First-principles data

| Formula | Space group | System | Theory | Remark | Highest zone-center phonon [cm-1] |
|---|---|---|---|---|---|
| PdFrS₂ | Cmcm, No. 63 | - | PET-MAD-S 1.6 (machine-learned potential) | doubtful: it relaxed to a cell whose proportions differ from the given one's by over 8%; without LO-TO splitting | 329 |
| KLiBe2Bi2 | P-3m1 | - | GGA-PBEsol | without LO-TO splitting | 425 |
| Ga₂TiMg₅ | C222, No. 21 | - | r²SCAN | without LO-TO splitting | 307 |
| In₃VO₄Cl₄ | Fmm2, No. 42 | - | HSE06+D3(BJ) | without LO-TO splitting | 669 |
| RhNb₃ | Fm3̄m, No. 225 | - | HSE | without LO-TO splitting | 236 |
| AuAgS | P2₁/m, No. 11 | under biaxial strain of +2% in the (100) plane, other dimensions fixed | rVV10 | without LO-TO splitting | 284 |
| Ga₂Ni₃W | P4/mmm, No. 123 | - | PET-OMat-S (machine-learned potential) | without LO-TO splitting | 225 |
| CuRuHfSi₂ | I4̄m2, No. 119 | - | GGA-PBEsol | without LO-TO splitting | 532 |
| WHfCS | P6̄m2, No. 187 | - | PET-MAD-S 1.6 (machine-learned potential) | without LO-TO splitting | 632 |
| 1T-NbSe₂ | - | - | optPBE-vdW | without LO-TO splitting | 295 |
| Cu₂Eu₂SiGe | P6̄m2, No. 187 | in the Ca₂Cu₂SiGe lattice | r²SCAN | doubtful: it relaxed to a cell whose proportions differ from the given one's by over 8%; without LO-TO splitting | 324 |
| Ni₅Hf | Cmmm, No. 65 | +3% (100) biaxial strain | GGA-PBEsol | without LO-TO splitting | 255 |